{"compound": "Co₃CuS₈", "space_group": "No. 148", "method": "HSE06", "DOS within ~0.4 eV of E_F [states/eV per atom]": 0.319}
{"compound": "MnGaGe", "space_group": "No. 129", "system": "Fe_Mn defect, 1/8 substitution", "method": "LDA", "DOS within ~0.4 eV of E_F [states/eV per atom]": 0.708, "spin polarization around the Fermi energy [%]": -17.71, "net μ_spin per cell [μB]": 16.8, "maximum atom-resolved spin moment [μB]": 2.389}
{"compound": "Sr₃Pd₄Sb₄", "space_group": "No. 71", "system": "neutral V_Sr defect (12-fold site), 33-site supercell", "method": "r²SCAN", "DOS within ~0.4 eV of E_F [states/eV per atom]": 0.484}
{"compound": "SrAg₄", "space_group": "No. 139", "system": "neutral V_Ag defect (5-fold site), 25-site supercell", "method": "HISS", "DOS within ~0.4 eV of E_F [states/eV per atom]": 0.294}
{"compound": "A15 V3Ir", "space_group": "Pm-3n", "system": "Ge substituting for Ir, 1 in 8", "method": "PBEsol", "DOS within ~0.4 eV of E_F [states/eV per atom]": 0.849}
{"compound": "Ba3ZrRu2O9", "space_group": "P63/mmc", "method": "r2SCAN+D3(BJ)-ATM", "DOS within ~0.4 eV of E_F [states/eV per atom]": 0.460}
{"compound": "TaNb₆C₂N₅", "space_group": "No. 187", "system": "Pb_Nb defect (site 1 of 3), 5.56% Pb doping", "method": "HSE06", "DOS within ~0.4 eV of E_F [states/eV per atom]": 0.277}
{"compound": "AlB2-type ScB₂", "system": "vanadium at the Sc position, 1/8 substitution", "method": "BEEF-vdW", "DOS within ~0.4 eV of E_F [states/eV per atom]": 0.267}
{"compound": "PdGaO2", "space_group": "P63/mmc", "method": "r²SCAN", "DOS within ~0.4 eV of E_F [states/eV per atom]": 0.135}
{"compound": "Mg₁₂In₃Bi", "space_group": "No. 123", "system": "neutral V_Mg defect (site 1 of 5), 32-site supercell", "method": "HSE06", "DOS within ~0.4 eV of E_F [states/eV per atom]": 0.360}
{"compound": "BaZn₂Ga₅", "space_group": "No. 71", "method": "PBEsol", "DOS within ~0.4 eV of E_F [states/eV per atom]": 0.275}
{"compound": "TiCo₆Al₅", "space_group": "No. 65", "system": "neutral V_Co defect (next to 6 Al and 2 Ti), 36-site supercell", "method": "r2SCAN+rVV10", "DOS within ~0.4 eV of E_F [states/eV per atom]": 0.479}
{"compound": "Ca₂AgZn₅", "space_group": "No. 11", "system": "neutral V_Zn defect (8-fold site), 32-site supercell", "method": "r2SCAN+SOC", "DOS within ~0.4 eV of E_F [states/eV per atom]": 0.455}
{"compound": "CaLa₉Y₂", "space_group": "No. 123", "system": "neutral V_La defect (site 1 of 4), 24-site supercell", "method": "PBEsol", "DOS within ~0.4 eV of E_F [states/eV per atom]": 1.490}
{"compound": "Ti₅TaIr₂", "space_group": "No. 115", "method": "PBEsol", "DOS within ~0.4 eV of E_F [states/eV per atom]": 1.156}
{"compound": "Y6CSe5", "space_group": "C2/m", "system": "neutral C interstitial, 36-atom cell", "method": "PBEsol", "DOS within ~0.4 eV of E_F [states/eV per atom]": 0.366}